Computed values

bare Mo(110) surface, Mo(CO)6 adsorbed on a full inhibitor layer of butanal (bound by butanal → C4H7O* + ½ H2; 5.9 per nm²), A = 1.54 nm² per cell by transition-state theory on r2SCAN+rVV10 (remark: not checked against measurements; with estimated vibrations) -> Arrhenius activation energy Ea,des for desorption of the intact molecule, T = 250 °C 0.39 eV, log10 of the frequency factor for molecular desorption in s⁻¹ at 250 °C 16.4, log10(k_des/s⁻¹) for molecular desorption at 150 °C 11.7, log10(k_des/s⁻¹) for molecular desorption at 250 °C 12.6
pseudomorphic Al on bare TaC(100), 1 monolayer by r2SCAN+rVV10 -> electronic work function (EWF) 4.47 eV, minimum interatomic distance between the first monolayer and substrate C 2.07 Å, net Bader charge per atom of the first layer 0.59 e, top-layer spin magnetic moment per atom (Hirshfeld, absolute value) 0.00 Bohr magnetons
CH2CC adsorbed on CN-precovered Ru(0001) with 3.9 CN per nm², in-plane cell area 1.02 nm² by rev-vdW-DF2 (remark: the layer rearranges into a higher form than its reference, and a lower one may exist) -> smallest bond length between C of the adsorbate and Ru of the surface 2.00 Å, maximum C-C bond length within the adsorbate 1.41 Å, maximum C-H bond length within the adsorbate 1.10 Å
Al(N(CH3)2)(acac) adsorbed on Al/Ni-terminated NiAl(110), acac: acetylacetonate by rev-vdW-DF2 -> adsorbate Al–N bond length 1.93 Å, adsorbate C–N bond length 1.48 Å
gas-phase reaction In(NMe2) → InH + MeN=CH2 by PBE0-D3(BJ) -> magnitude of the imaginary frequency at the transition state 393 cm-1, d(C-H) of the breaking bond in the transition state 1.933 Å, d(In-N) of the breaking bond in the transition state 2.464 Å, In-H distance of the forming bond at the TS 1.934 Å
parallel WS2 bilayer whose stacking order changes from AbA BcB to AbA CaC as one layer slides over the other, out-of-plane pressure of 2 GPa, stacking labeled bottom to top, anions in uppercase by optB86b-vdW (remark: not checked against measurements; sensitive to the choice of valence shells) -> shear domain-wall energy per unit length in the FK model 1.293 eV/nm, energy per unit length of a tensile strain soliton (FK model) 2.055 eV/nm, tensile domain wall thickness in the FK model 5.13 nm
unsupported 3-cation-layer ZrO2 (-111) slab cleaved from the monoclinic P21/c phase, 4 O removed per 44 Å² of each surface, with 2 F added in place of each by HSE06 on r2SCAN+rVV10 geometries (remark: not checked against measurements) -> γ_surf (mean of both faces, relative to the crystal and free HF and H2O at 0 K) -1.06 J/m², relative energy (references: monoclinic P21/c bulk, free HF and free H2O, 0 K) -488.0 meV per cation, oxygen-to-fluorine substitution energy of the bare film per O replaced by 2 F (reactant HF, byproduct H2O, negative if favorable) -1.456 eV, absolute vacuum-level difference between the two surfaces 0.00 eV, ionisation energy change ΔIE from the bare film (bulk band-edge reference, two-face average) 2.72 eV
methylated a-SiO2 slab modeling SiOCH, bearing 2.8 Si-CH3 groups and 1.4 OH groups per nm², reaction O-H* + MoCl5 → O-MoCl4* + HCl at a full inhibitor layer of butylphosphonic acid (bound by BuPO3H2 + OH* → PC4H10O3* + H2O; 0.7 per nm²), A = 1.45 nm² per cell by r2SCAN+rVV10 (remark: one patch of a glass that a learned potential made; the slab may have a lower form) -> partial charge of the reacting O atom at the transition state from Bader analysis -1.34 e, partial charge of the reacting H atom at the transition state from Bader analysis 0.51 e, partial charge of the reacting Mo atom at the transition state from Bader analysis 2.18 e, partial charge of the reacting Cl atom at the transition state from Bader analysis -0.48 e
NiSi (space group Pnma), freestanding [010]-oriented nanowire, 1.65 nm in diameter,, 60 atoms per unit cell, composition Ni30Si30 by PBEsol on rescaled r2SCAN geometries (remark: partly reconstructed from the ideal cut) -> N(EF) 0.418 states/(eV atom)
nickeline (AsNi) by r2SCAN meta-GGA (remark: not checked against measurements; the lattice has imaginary phonons at 295 K in one or more functionals) -> ħ²ω_p² (Drude, E ∥ a) 42.5 eV², squared Drude plasma frequency (ħω_p)² along c 47.2 eV²
an isolated pair of neutral Xe and Bi atoms, lowest electronic state found, head-on collision, by centre-of-mass energy by scalar-relativistic ωB97M-V (remark: not checked against measurements) -> distance of closest approach at 300 eV 1.071 Å, distance of closest approach at 1000 eV 0.798 Å, distance of closest approach at 3000 eV 0.583 Å
adsorbate-free m-HfO2(-111), top Hf atom (originally bonded to 6 O) carrying 3 hfac (the surface has 3 H on its O atoms), surface area of 1.31 nm² per cell by r2SCAN+rVV10 (remark: a state may be metastable; crowded by its periodic images) -> Bader charge q of the hafnium atom 2.79 e, total Bader charge of the ligands -2.44 e, outward atomic displacement of Hf 1.46 Å, shortest Hf–surface bond length 1.98 Å, Nb(Hf–surface), remaining 3
adlayer of cod on Al-terminated θ-CuAl2(001), 1.83 nm² cell, cod: 1,5-cyclooctadiene by optB88-vdW//rev-vdW-DF2 (remark: not checked against measurements; the surface itself rearranges; a forced packing, past saturation) -> average chemisorption or physisorption energy per adsorbate at 3.8 per nm², negative if bound -0.85 eV
O–Ag pair (neutral atoms, isolated), interaction energy as a fraction of the bare internuclear repulsion, lowest state identified by scalar-relativistic r2SCAN (remark: not checked against measurements) -> screening function at an interatomic distance of 0.2 Å 0.263, screening function at an interatomic distance of 0.25 Å 0.204, screening function at an interatomic distance of 0.3 Å 0.160, screening function at an interatomic distance of 0.35 Å 0.128, screening function at an interatomic distance of 0.4 Å 0.104, screening function at an interatomic distance of 0.45 Å 0.0858
[Si(OH)4](aq) + C6H6O(aq) = [Si(C6H5O)(OH)3](aq) + H2O, ligand, in any protonation state: phenolate by PBE0-D3(BJ)/SMD//B3LYP-D4 with no outer waters (remark: not checked against measurements, and ωB97M-V/SMD's mean absolute error on binding constants is 8.1 log units) -> common logarithm of the reaction equilibrium constant at 25 °C -3.8
amorphous oxide with a metal composition of In:Ga:Zn = 2:2:1, O atom (bonded to 3 In and 1 Ga at 1.88 to 2.43 Å), melt-quench model no. 7, without defects by HSE06 on r2SCAN geometries (remark: such values missed their lab check; a learned potential made the glass) -> oxygen-17 quadrupolar coupling C_Q -3.30 MHz